DFT results

Compound, Space group, Case, Method, Average nearest-neighbor outward relaxation at the defect site [Å], Largest displacement magnitude among host-lattice atoms [Å]
4H-ZnS, -, "neutral missing Zn atom (v_Zn) (site 2 of 2), +1.6% biaxial strain in the (0001) plane, 32-atom supercell", DFT-PBEsol, -0.032, 0.096
MgPb2S2Se, "C2/m, No. 12", "neutral missing Pb atom (v_Pb), simulation box of 30 atoms", DFT-PBE, 0.084, 0.198
rutile RhO2, -, "neutral missing Rh atom (v_Rh), simulation box of 24 atoms", DFT (r2SCAN), 0.079, 0.111
ZrCuSiAs, "P4/nmm, No. 129", "neutral Si-on-Cu antisite (Si_Cu), simulation box of 32 atoms", DFT-PBE, 0.020, 0.139
BiSb3STe5, Cm, "neutral Te vacancy (site 1 of 5), 30-atom cell", PBE+D3(BJ), -0.236, 0.416
NaCuAs, "P63/mmc, No. 194", "neutral Cu-on-As antisite (Cu_As), simulation box of 24 atoms", DFT-PBE, 0.075, 0.075
AgCuIn4, "I422, No. 97", "neutral Ag-on-Cu antisite (Ag_Cu), simulation box of 24 atoms", DFT (r2SCAN), 0.067, 0.081
Al2PAs, "P-4m2, No. 115", "neutral Al-on-P antisite (Al_P), simulation box of 32 atoms", DFT-PBE, 0.144, 0.232
Sc2In2AlN5, C2/m, "neutral Al-on-In antisite, 30-atom cell", DFT (r2SCAN), -0.084, 0.244
Ag4SeTe, Pc, "neutral Se-on-Te antisite, 24-atom cell", DFT-PBEsol, -0.056, 0.175
HfZrTi2Si8, Cm, "neutral Ti-on-Si antisite (site 2 of 6), 24-atom cell", DFT (r2SCAN), 0.014, 0.211
Ir4SiGe3, "R3, No. 146", "neutral Ge-on-Si antisite (Ge_Si), simulation box of 32 atoms", DFT (r2SCAN), 0.030, 0.072